When the formation of Mo(GeH3O)(OH)Cl2 from MoO2Cl2 and GeH4 via gas-phase addition is calculated with ωB97X-D3(BJ), the q(Mo) (Hirshfeld, reactant 1) is 0.89 e, the internuclear distance of the reacting H–Ge bond in the second reactant is 1.53 Å and the Mayer bond order (MBO) of the reactive H–Ge bond in the second reactant is 0.96. When gas-phase NH3 activation by Mo(CH2CHCHCH2)2 through oxidative addition to yield MoH(CH2CHCHCH2)2(NH2) is calculated with ωB97X-D3(BJ), the q(Mo) (Hirshfeld, reactant 1) is 0.45 e, the internuclear distance of the reacting N–H bond in the second reactant is 1.01 Å, the Mayer bond order (MBO) of the reactive N–H bond in the second reactant is 1.00 and the Hirshfeld atomic charge q(N) in the second reactant is -0.33 e.